cobalt digermanide (CoGe2) [Cmce, no. 64], ε_biax = -1.5% in the (001) plane / OFR2 / density of states within about 0.4 eV of the Fermi level 0.414 states/eV per atom